DFT results

| Formula | Symmetry | System | experimental value | Method | Result |
|---|---|---|---|---|---|
| K4PbO3 | P-1 | - | - | r2SCAN | clamped-ion permittivity ε∞ computed with the r2SCAN functional 3.27 |
| BeAlVO4 | C2/m | - | - | PBE | average volume per atom 8.9 Å³/atom |
| TiFeGe | P-62m | NM calculation | - | r2SCAN | volumetric mass density 7.24 g/cc; energy of cohesion 4.77 eV per atom; DOS at EF 0.684 per eV per atom |
| Lu2Al2C3 | R-3m | - | - | r2SCAN+D3 | volumetric mass density 8.09 g/cc; ΔE vs. competing phases -62 meV per atom; DOS at EF 0.05 per eV per atom |
| Zr(OH)4 | Cmmm | - | Zr(OH)4 (amorphous): density 3.25 g/cm³ (powder) | r2SCAN+D4 | volumetric mass density 3.74 g/cc; ΔE vs. competing phases 222 meV per atom |
| thallium fluoride (TlF) | P4/nmm | - | TlF (Pbcm): density 8.2 g/cm³, cohesive energy 582 kJ/mol (heats of formation) | r2SCAN+rVV10 | volumetric mass density 9.12 g/cc; ΔE vs. competing phases -237 meV per atom; energy of cohesion 3.51 eV per atom |
| LuHf5 | P-62m | - | - | r2SCAN | ΔHf 0.02 eV per atom |
| Sc(OH)2Br | P6_3/mmc | - | - | r2SCAN+rVV10 | volumetric mass density 3.80 g/cc; ΔE vs. competing phases 92 meV per atom; energy of cohesion 4.68 eV per atom |
| elpasolite K2NaVF6 | - | - | - | r2SCAN | average volume per atom 14.2 Å³/atom |
| K2ThF6 | P-62m | - | density 4910 kg/m³ (hexagonal) | r2SCAN+rVV10 | volumetric mass density 5.06 g/cc; ΔE vs. competing phases -34 meV per atom; energy of cohesion 5.43 eV per atom |
| Fe8Co3Pd5 | Pm-3m | - | - | r2SCAN | largest local moment 3.27 Bohr magnetons; net magnetization 1.83 T; abs((N_↑ − N_↓)/(N_↑ + N_↓)) at EF 77 %; energy of the lowest non-ferromagnetic order relative to the ferromagnetic state 62.6 meV per magnetic atom |
| Tl3VI6 | R3 | u: 6.5, double counting: following, kelvin: 600 | - | PBEsol+DMFT at 600 K with U = 6.5 eV, paramagnetic | gap in the paramagnetic DMFT spectral function 0.4 eV; maximum persistent local moment μ_loc (one Cartesian component, paramagnetic DMFT) 2.2 Bohr magnetons; largest equal-time local moment ⟨m_z²⟩^(1/2) from dynamical mean-field theory (DMFT) 2.45 Bohr magnetons |